Calculated properties

InGaAl2Sb4 (P-42m), Sn_In, 1 in 6 by HSE06 -> density of states within about 0.4 eV of the Fermi energy 0.367 states/eV per atom
In5NAs3Sb (R3m), Se_Sb, 1 in 4 by HSE06 -> density of states within about 0.4 eV of the Fermi energy 0.055 states/eV per atom
Co2AlSi2 (P-3m1), Li substituting for Al, 25% Li by r2SCAN -> density of states within about 0.4 eV of the Fermi energy 0.452 states/eV per atom
Sc3FeSi3 (C2/m), Ta substituting for Sc (10-fold site), 1 in 18 by optB88-vdW -> density of states within about 0.4 eV of the Fermi energy 0.656 states/eV per atom
Cu6InSn (P-6m2), Ni_Cu (site 2 of 2), 1 in 18 by r2SCAN (remark: doubtful) -> density of states within about 0.4 eV of the Fermi energy 0.294 states/eV per atom
Y2TaNbSi2 (P-4m2) by vdW-DF3-opt2 -> density of states within about 0.4 eV of the Fermi energy 0.789 states/eV per atom
La5Sn2O12 (C2/m) by r2SCAN -> density of states within about 0.4 eV of the Fermi energy 0.868 states/eV per atom
Sr2Ga2Al (C2/m) by HSE06 -> density of states within about 0.4 eV of the Fermi energy 0.394 states/eV per atom
NpPd5Al2 (Fmmm) by PBEsol -> density of states within about 0.4 eV of the Fermi energy 1.048 states/eV per atom, maximum spin magnetic moment on a single atom 3.312 μB
BaSn2Ge2 (I4/mmm) by r²SCAN+SOC -> density of states within about 0.4 eV of the Fermi energy 0.354 states/eV per atom
Hf2TaMoSi2 (Pmn21) by PBEsol -> density of states within about 0.4 eV of the Fermi energy 0.299 states/eV per atom
V2MoFe (P4/mmm), Co_Fe, 1 in 8 by PBEsol -> density of states within about 0.4 eV of the Fermi energy 0.871 states/eV per atom, spin polarization near the Fermi level 5.94 %, net μ_spin per cell 1.261 μB, maximum spin magnetic moment on a single atom 0.872 μB
YAu3Ga2 (P-1), Y_Au^{0} (next to 3 Au, 5 Ga and 2 Y), 24-atom cell by r2SCAN -> density of states within about 0.4 eV of the Fermi energy 0.366 states/eV per atom
CuBSe2 (C2/m) by LAK -> density of states within about 0.4 eV of the Fermi energy 0.191 states/eV per atom
Sc2Ti6As3P (Amm2) by r2SCAN -> density of states within about 0.4 eV of the Fermi energy 0.753 states/eV per atom, ScTi3As2–ScTi3P2 mixing energy (I4mm endmembers as reference) 6.607 meV/atom
Sn3Ge2 (Cm), In substituting for Sn (site 6 of 6), 1 in 18 by HSE06 -> density of states within about 0.4 eV of the Fermi energy 0.394 states/eV per atom
HfZr2TiSi8 (Amm2), Nb substituting for Zr, 1 in 8 by rev-vdW-DF2 -> density of states within about 0.4 eV of the Fermi energy 0.307 states/eV per atom
Zr5Si2As (Fmmm), Nb_Zr (4-fold site), 1 in 20 by HSE06 -> density of states within about 0.4 eV of the Fermi energy 0.611 states/eV per atom
Ta2Mo2CN (P-3m1) by r2SCAN -> density of states within about 0.4 eV of the Fermi energy 0.542 states/eV per atom
Co2NiAgAl4 (C2/m) by MS1 -> density of states within about 0.4 eV of the Fermi energy 0.438 states/eV per atom
YSc6Se8 (I4/mmm) by HSE06 -> density of states within about 0.4 eV of the Fermi energy 0.412 states/eV per atom
Zr3Ta2Ti3Si8 (Pm), V_Zr^{0} (site 1 of 3), 32-atom cell by r2SCAN -> density of states within about 0.4 eV of the Fermi energy 0.410 states/eV per atom
ZrCoC (P-62m), C_i^{0}, 27-atom cell by PBEsol -> density of states within about 0.4 eV of the Fermi energy 0.496 states/eV per atom, spin polarization near the Fermi level -13.77 %, net μ_spin per cell 6.435 μB, maximum spin magnetic moment on a single atom 0.889 μB
TaFeGa5 (P4/mmm) by rSCAN -> density of states within about 0.4 eV of the Fermi energy 0.474 states/eV per atom